Calculated properties

Compound & Space group & Case & Functional & Remark & Result \\
\hline
tetragonal ordered K$_{0.2}$Na$_{0.8}$I(110) surface & No. 139 & 9.8 Å film & MS-PBEl & - & ionization energy 5.93 eV \\
hexagonal La$_6$ZnBi$_2$ intermetallic & No. 189 & Al substitutional on Zn (AlZn), 25% Al & DFT (r2SCAN) & - & density of states within about 0.4 eV of the Fermi level 1.204 states/eV per atom \\
Ti$_2$Al intermetallic & - & (010) slab, about 9 Å thick & DFT (PBEsol) & - & lattice constant a 5.115 Å; lattice constant b 8.395 Å; mean distance to the nearest neighbour 2.744 Å; height between the outermost atoms 6.844 Å \\
hexagonal Ba$_4$PdCuZn$_2$ intermetallic & No. 187 & (11-20) surface plane, 4.5 Å film & hybrid DFT (HSE06) & doubtful & density of states within about 0.2 eV of the Fermi level 0.651 states/eV per atom \\
cubic IrSbTe(001) surface & No. 198 & 12.8 Å film & hybrid DFT (HSE06) & - & surface energy 1.13 J/m² \\
SrGe2I6 & C2/m & sheet, 1 layer & hybrid DFT (HSE06) & - & computed smallest direct gap 3.249 eV \\
orthorhombic zirconium palladium antimonide ZrPdSb(001) surface & No. 62 & 15.8 Å film & DFT (PBEsol) & - & surface energy 1.64 J/m² \\
monoclinic ordered Cd$_{0.6}$Zn$_{0.4}$Te & No. 8 & - & DFT (PBEsol) & without LO-TO splitting & highest zone-center phonon 179 cm⁻¹ \\
monoclinic ordered InAs$_{0.6}$Sb$_{0.4}$(001) surface & No. 12 & 13.1 Å film & SCAN+rVV10 & - & density of states within about 0.2 eV of the Fermi level 0.416 states/eV per atom \\
tetragonal vanadium tungsten boride VW$_2$B$_2$ & No. 127 & Ga substitutional on B (Ga$_{B}$), 1 in 12 & HISS & - & density of states within about 0.4 eV of the Fermi level 0.291 states/eV per atom \\
Ti6NO2 & P-31m & - & r²SCAN-L & - & density of states within about 0.2 eV of the Fermi level 0.674 states/eV per atom \\
USi2 & I41/amd & - & DFT (r2SCAN) & - & density of states within about 0.2 eV of the Fermi level 1.504 states/eV per atom \\